Computed values

Calculations on orthorhombic PtGe3S4 in Pmmm, No. 47 with MS2 yield a density of states within about 0.2 eV of the Fermi energy of 0.325 states/eV per atom.

With r2SCAN+D3(BJ), we obtain for TaMo3S4Te4 in Pm a cell length a of 5.844 Å, a unit cell dimension b of 3.360 Å, a c lattice constant of 13.56 Å, a mass per unit volume of 6.909 g/cm^3, a mean NN distance of 2.521 Å and a conventional unit-cell parameter β of 90.27 degrees.

With DD-r2SCANH, we obtain for orthorhombic copper zinc silicon sulfide (Cu2ZnSiS4) in Pmn2_1, No. 31 a computed band gap of 2.79 eV. When it is measured, the band gap is 3.04 eV (orthorhombic, wurtzite-derived).

With r²SCAN, we obtain for rhombohedral URbF6 in R-3, No. 148 (remark: doubtful; without LO-TO splitting) a highest-frequency Γ mode without LO–TO splitting of 595 cm-1.

Calculations on cuprite cuprous oxide (+6.75% shear deformation between [110] and [001]) with PET-OMAD-S (machine-learned potential) yield a strain energy of -0.415 meV/atom and a shear stress τ of 0.044 GPa.

Calculations on trigonal SnHf4S9Se in P3m1, No. 156 (at p = 4 GPa) with HSE06+D3 yield a computed band gap of 1.05 eV.

With WC, we obtain for monoclinic PbSn2MgTe4 in P2/m, No. 10 an incompressibility of 48 GPa.

With GFN1-xTB (tight binding), we obtain for Ge5Si2 in R3m (at 1.5 GPa) a mean atomic volume of 23.2 Å3/atom.

Calculations on cubic InCaBr6 in Fm-3m, No. 225 with LDA yield a density of states within about 0.2 eV of the Fermi energy of 0.917 states/eV per atom, a G_VRH of 7.04 GPa, a polycrystalline Young's modulus (Hill) of 19.47 GPa, a second-order elastic constant C11 of 70.66 GPa, a second-order elastic constant C12 of 6.12 GPa and a second-order elastic constant C44 of 0.52 GPa.

With PBEsol+SOC, we obtain for cubic Zn2Pu in Fd-3m, No. 227 a total magnetic moment per atom of 1.64 μB/atom.

Calculations on monoclinic ordered Hg0.8Zn0.2Se0.2Te0.8 in Cm, No. 8 with Stillinger-Weber (force field) (remark: without LO-TO splitting) yield a highest-frequency Γ mode without LO–TO splitting of 282 cm-1.

Calculations on orthorhombic Pb2GeHgTe4 in Cmmm, No. 65 with PBEsol yield a ΔEf of -0.16 eV atom⁻¹.